{"compound": "orthorhombic Au5PdCa6", "space_group": "Cmmm", "method": "r²SCAN", "partial DOS of Ca 3d states at EF per eV and Ca atom": 0.65, "partial DOS of Pd 4d states at EF per eV and Pd atom": 0.10, "partial DOS of Au 5d states at EF per eV and Au atom": 0.043}
{"compound": "triclinic MoNb2Ta4", "space_group": "P-1", "method": "r²SCAN", "niobium electric field gradient (Vzz) [×10²¹ V/m²]": -2.32, "(Vxx − Vyy)/Vzz at the Nb site": 0.84, "abs(CQ) for Nb [MHz]": 18.0, "frequency of the uppermost Nb NQR line [MHz]": 2.82, "molybdenum electric field gradient (Vzz) [×10²¹ V/m²]": 1.46, "(Vxx − Vyy)/Vzz at the Mo site": 0.41}
{"compound": "monoclinic Cu3Fe2Se6O18", "space_group": "P2_1/c", "method": "r²SCAN+U", "E_above_hull [meV/atom]": 0.0, "crystallographic density Dx [g/cm³]": 4.52}
{"compound": "monoclinic MnCaGe2O7", "space_group": "C2", "method": "HSE", "computed smallest valence-to-conduction band separation at the same k-point [eV]": 2.86}
{"compound": "rhombohedral Zr2BBr2", "space_group": "R-3m", "method": "r²SCAN+rVV10", "average Bader volume of Zr [Å3]": 13.6, "average Bader volume of B [Å3]": 17.8, "average Bader volume of Br [Å3]": 30.1}
{"compound": "monoclinic MnBi4S7", "space_group": "C2/m", "method": "r²SCAN+rVV10", "NN Mn–S separation [Å]": 2.45, "NN Bi–S separation [Å]": 2.63}
{"compound": "α-V2O5", "space_group": "Pmmn", "method": "r²SCAN+rVV10", "pressure derivative of the band gap [meV/GPa]": -92.0, "computed derivative of the band gap with respect to ln V [eV]": 4.40, "computed slope of the minimum direct gap vs. ln(V/V0) [eV]": 2.40, "inverse volume compressibility [GPa]": 47.8, "lab value": "bulk modulus = 50 GPa"}
{"compound": "cubic PtNi2Se4", "space_group": "Fd-3m", "method": "r²SCAN", "E_form [eV atom⁻¹]": -0.32}
{"compound": "tetragonal SnPt3Sr2Ge4", "space_group": "P-4m2", "method": "r²SCAN", "real part ε1 of the complex permittivity for 633 nm light": -2.7, "ε″(633 nm)": 16}
{"compound": "monoclinic Co3FeB4", "space_group": "Pm", "method": "r²SCAN", "local magnetic moment on Fe [μ_B]": 1.67}
{"compound": "cubic AmNiEuSbO6", "space_group": "F-43m", "method": "r²SCAN+U", "net spin moment [μ_B/atom]": 1.10}
{"compound": "tetragonal RhNiAs", "space_group": "P4/nmm", "method": "r²SCAN", "number of electrons in occupied 4p states per As atom": 3.5, "mean energy of the filled arsenic 4p states measured from the Fermi level [eV]": -5.61}
{"compound": "orthorhombic Ga4CuLa", "space_group": "Cmcm", "method": "r²SCAN", "partial DOS of La 5d states at EF per eV and La atom": 0.43, "partial DOS of La 4f states at EF per eV and La atom": 0.12, "partial DOS of Cu 3d states at EF per eV and Cu atom": 0.10, "partial DOS of Ga 4s states at EF per eV and Ga atom": 0.080, "partial DOS of Ga 4p states at EF per eV and Ga atom": 0.23}
{"compound": "monoclinic In3Pt2MgBa2", "space_group": "Cm", "method": "r²SCAN", "bulk modulus [GPa]": 46}
{"compound": "tetragonal ZnCo3Y2Ge4", "space_group": "P-4m2", "method": "r²SCAN", "DOS at the Fermi level [per eV per atom]": 0.49}
{"compound": "Cs4SrNp3O12", "space_group": "Im-3m", "method": "r²SCAN shifted to the HSE06 gap", "zero-frequency electronic refractive index": 2.08, "ion-clamped dielectric constant": 4.32, "real part of the complex refractive index at 589 nm": 2.16, "constringence": 18, "direct-transition absorption onset at α = 1 × 10⁴ cm⁻¹ [eV]": 3.67, "computed E_onset − Eg [eV]": 0.40}